* rhombohedral Pt2Cu3 (R-3m, rhombohedral): DFT-r2SCAN volume per atom 13.3 Å^3/atom
* rhombohedral Ag2GaAl (R3m, rhombohedral): DFT-r2SCAN volume per atom 16.7 Å^3/atom
* hexagonal Sc3Cu2Ag3 (P-62m, hexagonal): DFT-r2SCAN volume per atom 18.0 Å^3/atom
* triclinic Lu2FeTiO6 (P-1, triclinic): r2SCAN+U volume per atom 11.8 Å^3/atom
* orthorhombic Ba2Ti2O5 (Imma, orthorhombic): r2SCAN+U volume per atom 15.0 Å^3/atom
* tetragonal BaRuGaP (P4/nmm, tetragonal): DFT-r2SCAN volume per atom 24.1 Å^3/atom
* tetragonal Rb3NpF8 (I4/mmm, tetragonal): DFT-r2SCAN volume per atom 19.1 Å^3/atom
* monoclinic La4Y5Sc2 (C2/m, monoclinic): DFT-r2SCAN volume per atom 33.5 Å^3/atom
* cubic Tm3PbC (Pm-3m, cubic): DFT-r2SCAN volume per atom 22.2 Å^3/atom
* YPt5Sn2 (Immm): DFT-r2SCAN volume per atom 19.1 Å^3/atom
* tetragonal MnNi5Zn2 (I4/mmm, tetragonal): DFT-r2SCAN volume per atom 11.4 Å^3/atom
* Ti6FeNi5 (P2/m): DFT-r2SCAN volume per atom 13.3 Å^3/atom